ωB97X-D3(BJ) predicts that gaseous TaCl3(NEtMe) (name: trichloro(ethylmethylamido)tantalum) has a largest ∠Cl–Ta–N of 123 deg.